molybdenum mononitride (MoN) (Pnma), interstitial Au diffusion, setting with b shortest and a longest | RPBE on r2SCAN geometries (remark: not checked against measurements; the perfect host can distort, which makes this less sure) | energy barrier for migration parallel to [010] 3.07 eV | upper bound on the migration barrier within the (100) plane 3.40 eV | upper bound on the migration barrier for three-dimensional diffusion 4.02 eV | dissolution energy of Au at the rate-limiting saddle point (reference: bulk gold) 11.76 eV | E_int − E_min, with E_int for the true interstitial and E_min for the lowest-energy form, on a host site 1.99 eV | E_m for the direct interstitial mechanism, solute never residing on a host site 1.58 eV